Cr2Ti2V2O9 (P-3c1) / HSE06 / theoretical bandgap energy: 1.45 eV
ScFe2Si2 (I4/mmm), elements: metals / r2SCAN / lowest energy change on exchanging the positions of two dissimilar atoms: 2.39 eV
Co3Pt (Pm-3m), (111) surface, slab: large / r2SCAN / adsorption energy E_ads of O at the r2SCAN level: -0.32 eV
HgCd35Te28Se8 (P-4m2) / r²SCAN+rVV10 / formation energy per atom: -0.51 eV atom⁻¹
anatase TiO2 (I41/amd) / r2SCAN / clamped-ion dielectric constant ε∞ for polaron modeling: 6.01 / total (electronic + ionic) dielectric constant used for polaron modeling: 47.0 / mean longitudinal optical phonon energy ħω_LO: 97 meV
Ba2ThO4 (Pbam) / r2SCAN / theoretical bandgap energy: 3.58 eV
β-ferric molybdate, element: O, u: Fe 3.5 / r²SCAN+U with 3.5 eV on Fe / surface oxygen vacancy formation energy: 3.39 eV
AgSe (Cmcm), (132) face / r2SCAN (remark: perhaps lowered by a distortion) / γ_surf: 0.26 J/m^2
Cd6Si2As5Cl5 (C2) / HSE06 / theoretical smallest direct band-gap energy Eg,dir: 1.76 eV / theoretical band gap in the presence of spin-orbit coupling: 1.72 eV
LaP (lanthanum phosphide) (P6_3/mmc), (10-11) face / r2SCAN / γ_surf: 0.89 J/m^2
LiTa2N3 (P3_112) / PBEsol / modulus of rigidity: 184 GPa / E-modulus: 452 GPa
EuBr2 (europium(II) bromide) (Pa-3) / r²SCAN+rVV10 (remark: the magnetic order is undecided) / magnetic moment: 2.33 μB per atom
LiMg4GaF12 (I4_1md), (100) face / r2SCAN / γ_surf: 0.75 J/m^2
Hf(BH4)2F2 (Fmm2) / r²SCAN+rVV10 / formation energy per atom: -0.93 eV atom⁻¹
ZrZnSb2 (Pmmn), (001) face / r2SCAN / γ_surf: 0.56 J/m^2
MgS (magnesium sulfide) (P6_3/mmc), N incorporated on the S sublattice / r²SCAN, against HSE06's band edges / ionisation energy EA of the nitrogen acceptor measured from the valence-band edge: 0.86 eV / deepest defect level measured from the nearest band edge: 0.86 eV
ZnV2O4(OH)2 (Pnma) / r2SCAN (remark: the magnetic order is undecided) / magnetic moment: 0.00 μB per atom
Ta6CN2 (P-31m), (0001) face / PBEsol / γ_surf: 3.14 J/m^2
TaMoB3 (Cmcm) / r2SCAN / magnetic moment: 0.00 μB per atom
Ti20Ga7Sn8 (Pmma) / r2SCAN / bulk elastic modulus: 119 GPa
Hf3Te4 (P63/m) / r²SCAN+rVV10 / volume: 28.8 Å3/atom
Si(SO4)2 (Pnnm) / HSE06 / formation energy per atom: -1.56 eV atom⁻¹
Ba4Sc6O13 (Iba2) / r2SCAN / theoretical bandgap energy: 3.80 eV
Tm2Rh3Ge (R-3m), (12-32) face / r2SCAN / work function Φ: 3.74 eV